DFT results

We ran PBE0-D3(BJ) on r2SCAN+rVV10 geometries on the reaction Si-O + H2S → Si-SH + H-O of one molecule with one Si-O bond in glassy Si2N2O (single site chosen for a low-energy TS and product: bond length 1.63 Å, Si under attack bound to 3 O and 1 N, departing O bound to 2 Si with a bond angle of 120°) (remark: the same calculation in r2SCAN+rVV10 missed its lab check on reaction energies; a learned potential made the glass; the attacked bond doesn't fully break) and found that its reaction energy (from the free gas and the empty glass, negative if favourable) is -0.24 eV.
We ran optB86b-vdW on r2SCAN geometries on Os migration by the vacancy mechanism in PtAl2 in Fm-3m (on Al's site, paired with a vacancy of Al, rich limits set by the pure elements or spontaneous vacancies, ignoring other compounds) (remark: the same calculation in r2SCAN missed its lab check; diffusion in real samples may be far faster) and found that its activation energy of diffusion with equilibrium vacancies (Pt-rich) is 2.56 eV and its activation energy of diffusion with equilibrium vacancies (Al-rich) is 3.88 eV.
When Nb 6-atom cluster supported on TiN(111) with a complete NH layer occupying the next layer of N sites (most stable structure located, not reacted with the substrate) is calculated with GGA-PBEsol (remark: the same calculation in r2SCAN+rVV10 missed its lab check; a larger cell may hold a lower, longer shape; rests on an intact structure that is metastable against reacting with the surface; a cluster reacted with the surface in this method; an idealized termination; the flat form isn't level), the binding energy per atom against isolated adatoms (positive if bound) is 0.19 eV, the energy to detach one atom as an isolated adatom is 0.14 eV, the energy per atom relative to the bulk metal is 1.76 eV, the energy to split into adsorbed clusters of 4 and 2 atoms is -0.27 eV and the energy to split into adsorbed clusters of 3 and 3 atoms is -0.60 eV.
When gaseous Ru(cyclo[CHCHCHCHN])(CH3) is calculated with ωB97X-D3(BJ), the dipole moment is 0.89 D.
When an O atom (of a hydroxyl; neighbours Zn at 1.99 Å (which has 4 O), Zn at 2.01 Å (4 O), Zn at 2.04 Å (4 O); H at 0.971 Å; 0.97 Å from the defect) at interstitial H (charge +1; as a hydroxyl; nearest metals Zn at 2.5 Å, Zn at 2.5 Å, Zn at 2.6 Å, Ga at 3.1 Å and In at 3.6 Å) in amorphous In-Ga-Zn-O (In:Ga:Zn = 1:3:6) (1 eV smearing, energy calibration from the experimental ZnO peak position) is calculated with r2SCAN with half a core hole (remark: such values missed their lab check; a learned potential made the glass; includes a lasting rearrangement of the glass), the onset of the O K-edge absorption (where the cross-section reaches 0.25 Mb) is 534.18 eV, the centroid of the O K-edge absorption (over 528 to 548 eV) is 540.42 eV and the peak energy of the O K-edge absorption (the only peak) is 538.3 eV.
When the recoil ejection of MoO from the surface of monolayer of MoS2, then modified (S replaced by O: 8.6 per nm²) (kick along the outward normal to the group MoO as a whole with ligands that it shared with its neighbours, which has 3 Mo-S, 2 Mo-O and 2 O-Mo bonds to the surface and whose Mo lies 1.63 Å below the highest atom, 1.40 nm² cell at 0 K, one trajectory after a recoil of 18.8 eV) is calculated with r2SCAN molecular dynamics, the kinetic energy of the MoO along the normal (at 86.98 fs) is 4.05 eV, the kinetic energy of the MoO along the normal (at 107.1 fs) is 2.92 eV, the kinetic energy of the MoO along the normal (at 129.14 fs) is 2.64 eV, the kinetic energy of the MoO along the normal (at 153.56 fs) is 2.31 eV, the kinetic energy of the MoO along the normal (at 179.08 fs) is 2.14 eV and the kinetic energy of the MoO along the normal (at 206.17 fs) is 1.99 eV.
When Fe on N's site in free-standing monolayer h-BN is calculated with r2SCAN+rVV10 (remark: the conduction band edge is a weakly bound state; such values missed their lab check), the transition level below conduction band (+2/+1) is 7.09 eV, the transition level below conduction band (+1/0) is 4.04 eV and the transition level below conduction band (0/-1) is 1.16 eV.
We ran ωB97X-D3(BJ) on gas-phase protolytic ligand exchange between Ti(CH3)Cl3 and HN(CH3)2 forming Ti(N(CH3)2)(CH3)Cl2 and HCl and found that its activation entropy at 298 K and 1 bar (from separated reactants, singlet path) is -147.5 J/(mol K) and its zero-point contribution to the activation enthalpy (from separated reactants, singlet path) is -13.4 kJ/mol.